Calculations on one Cu adatom on freestanding perfect 1H-MoS2 monolayer with the in-plane lattice expanded by 2% biaxially with rev-vdW-DF2 on r2SCAN+rVV10 geometries (remark: the same calculation in r2SCAN+rVV10 missed its lab check) yield an adsorption energy at the most stable site, relative to the isolated atom (positive = bound) of 1.42 eV and an energy at the top of the pass-through barrier, relative to the atom far from the sheet of 1.84 eV.
Calculations on one Bi atom on free-standing monolayer 1H-MoSe2 with one Mo vacancy with rev-vdW-DF2 on r2SCAN+rVV10 geometries (remark: the same calculation in r2SCAN+rVV10 missed its lab check) yield an adsorption energy at the most stable site, relative to the isolated atom (positive = bound) of 3.62 eV, an energy at the top of the pass-through barrier, relative to the atom far from the sheet of -1.36 eV, an energy at the most stable site relative to an adatom on the pristine sheet of -3.23 eV and an energy relative to an adatom on the pristine sheet at the transition state for passing through of -0.96 eV.
With HSE06+rVV10 on r2SCAN+rVV10 geometries, we obtain for an isolated Ga adatom on free-standing graphene containing a Stone-Wales defect (remark: the same calculation in r2SCAN+rVV10 missed its lab check) an adsorption energy at the most stable site, relative to the isolated atom (positive = bound) of 1.65 eV, an energy at the top of the pass-through barrier, relative to the atom far from the sheet of 3.83 eV, an energy at the most stable site relative to an adatom on the pristine sheet of -0.66 eV and an energy relative to an adatom on the pristine sheet at the transition state for passing through of 4.82 eV.
With HSE06+rVV10 on r2SCAN+rVV10 geometries, we obtain for single Bi atom on freestanding 1T-TiS2 monolayer with one S vacancy in the top S layer (remark: the same calculation in r2SCAN+rVV10 missed its lab check) an adsorption energy at the most stable site, relative to the isolated atom (positive = bound) of 2.28 eV, an energy at the top of the pass-through barrier, relative to the atom far from the sheet of 0.88 eV, an energy at the most stable site relative to an adatom on the pristine sheet of -1.22 eV and an energy relative to an adatom on the pristine sheet at the transition state for passing through of 1.93 eV.